With optB88-vdW, we obtain for the (100) surface of Pd7InSb2 (space group I4/mmm) (8.0 Å film) a density of electronic states g(E) within roughly 0.2 eV on either side of the Fermi level of 0.465 states/eV per atom.
With rev-vdW-DF2, we obtain for the (010) surface of TaRh2 (space group Cmmm) (17.9 Å film) a density of electronic states g(E) within roughly 0.2 eV on either side of the Fermi level of 0.564 states/eV per atom.
Calculations on the (110) surface of Ti4IrRh (space group P4/mmm) (8.6 Å film) with r2SCAN+SOC yield a density of electronic states g(E) within roughly 0.2 eV on either side of the Fermi level of 0.932 states/eV per atom.
Calculations on the (11-20) surface of Zr2Mo2C3 (space group R3m) (4.7 Å film) with HSE06 yield a density of electronic states g(E) within roughly 0.2 eV on either side of the Fermi level of 0.368 states/eV per atom.
With SOGGA, we obtain for an orthorhombic ScHf₂NiCu₂Al₃(010) slab (space group Amm2) (slab thickness = 22.3 Å) a density of electronic states g(E) within roughly 0.2 eV on either side of the Fermi level of 0.705 states/eV per atom.
Calculations on a cubic PdNiSb(110) slab (space group F-43m) (slab thickness = 8.3 Å) with HSE06 yield a density of electronic states g(E) within roughly 0.2 eV on either side of the Fermi level of 0.525 states/eV per atom.
Calculations on Heusler TiPd₂Sn (space group Fm-3m) with r2SCAN+D3(BJ) yield a density of electronic states g(E) within roughly 0.2 eV on either side of the Fermi level of 0.570 states/eV per atom and a mean magnitude of the group velocity on the Fermi surface of 3.737 10⁵ m/s.
With HSE06, we obtain for the (100) surface of MgLaZn2In (space group I-4m2) (8.8 Å film) (remark: doubtful) a density of electronic states g(E) within roughly 0.2 eV on either side of the Fermi level of 0.458 states/eV per atom.
With LDA, we obtain for a tetragonal SrIn₈(100) slab (space group I4/mmm) (slab thickness = 14.7 Å) (remark: doubtful) a density of electronic states g(E) within roughly 0.2 eV on either side of the Fermi level of 0.379 states/eV per atom.
Calculations on a tetragonal Ni₈Te(001) slab (space group I4/mmm) (slab thickness = 3.6 Å) with PBEsol yield a density of electronic states g(E) within roughly 0.2 eV on either side of the Fermi level of 1.541 states/eV per atom, a spin polarisation near the Fermi level of -65.43 % and a highest spin moment of any atom of 0.587 μ_B.
Calculations on a cubic MgPdAuZn(110) slab (space group F-43m) (slab thickness = 11.1 Å) with r²SCAN (remark: doubtful) yield a density of electronic states g(E) within roughly 0.2 eV on either side of the Fermi level of 0.341 states/eV per atom.
With rMGGAC, we obtain for a tetragonal SrMg₂Rh₂(100) slab (space group P4/mbm) (slab thickness = 11.6 Å) a density of electronic states g(E) within roughly 0.2 eV on either side of the Fermi level of 0.550 states/eV per atom.
With r²SCAN, we obtain for a tetragonal DyCo₂Si₂(100) slab (space group I4/mmm) (slab thickness = 3.8 Å) (remark: doubtful: the cell isn't fully relaxed) a density of electronic states g(E) within roughly 0.2 eV on either side of the Fermi level of 1.161 states/eV per atom, a spin polarisation near the Fermi level of -47.39 % and a highest spin moment of any atom of 4.624 μ_B.
With HSE06, we obtain for tetragonal RuCo₂CuAl₄ (space group I4/mmm) a density of electronic states g(E) within roughly 0.2 eV on either side of the Fermi level of 0.176 states/eV per atom.
Calculations on an orthorhombic Zr₂Ni₂In(110) slab (space group Cmmm) (slab thickness = 3.8 Å) with HSE06 (remark: doubtful) yield a density of electronic states g(E) within roughly 0.2 eV on either side of the Fermi level of 0.978 states/eV per atom.
Calculations on a Ti₂InN MAX phase(10-10) slab (slab thickness = 10.6 Å) with LDA yield a density of electronic states g(E) within roughly 0.2 eV on either side of the Fermi level of 0.921 states/eV per atom.
Calculations on a monoclinic CaAg₂ZnF₈(010) slab (space group C2/m) (slab thickness = 10.3 Å) with HSE03 yield a density of electronic states g(E) within roughly 0.2 eV on either side of the Fermi level of 0.374 states/eV per atom.
With HSE06+D3(BJ), we obtain for a sheet of monoclinic HfTa₂Se₆ (space group C2/m) (number of layers: 2) a density of electronic states g(E) within roughly 0.2 eV on either side of the Fermi level of 0.416 states/eV per atom.
Calculations on a tetragonal Ni₈P(101) slab (space group I4/mmm) (slab thickness = 9.4 Å) with HSE06 (remark: doubtful: the cells may be in different spin or electronic states, so their differences needn't come from the stated change) yield a density of electronic states g(E) within roughly 0.2 eV on either side of the Fermi level of 0.210 states/eV per atom, a spin polarisation near the Fermi level of -5.72 % and a highest spin moment of any atom of 1.017 μ_B.
Calculations on a tetragonal Rb₂CrCl₄(100) slab (space group I4/mmm) (slab thickness = 12.4 Å) with r²SCAN yield a density of electronic states g(E) within roughly 0.2 eV on either side of the Fermi level of 0.103 states/eV per atom, a spin polarisation near the Fermi level of 100 % and a highest spin moment of any atom of 3.671 μ_B.
Calculations on tetragonal Zr₂Rh₂Au (space group P4/mbm) with r²SCAN yield a density of electronic states g(E) within roughly 0.2 eV on either side of the Fermi level of 0.670 states/eV per atom.
Calculations on a tetragonal MgSc₂Hf(110) slab (space group P4/mmm) (slab thickness = 11.3 Å) with HSE06 yield a density of electronic states g(E) within roughly 0.2 eV on either side of the Fermi level of 0.869 states/eV per atom.
With HSE06, we obtain for monoclinic AgGa₄Al₃ (space group C2/m) a density of electronic states g(E) within roughly 0.2 eV on either side of the Fermi level of 0.378 states/eV per atom.
Calculations on a rhombohedral Ca₂NiCu(11-20) slab (space group R3m) (slab thickness = 4.0 Å) with PBEsol yield a density of electronic states g(E) within roughly 0.2 eV on either side of the Fermi level of 0.733 states/eV per atom.